Q: What does a mean-field microkinetic model on optB88-vdW//rev-vdW-DF2 (worse than guessing on published processes) give for thermal ALD Mo on Mo(110), pulse sequence MoO2Br2 → NH3 → H2 (doses: 10 Pa for 2 s then 100 Pa for 10 s then 100 Pa for 10 s, with 5 s purges) (remark: this model missed its lab check; saturation is unsure, as dense layers rebuild the surface; no growth of Mo, with solid MoO2 favoured; that may be false, as this functional puts deposition too far uphill)?
A: The net Mo growth per cycle (400 °C) is 0.00 atoms/nm².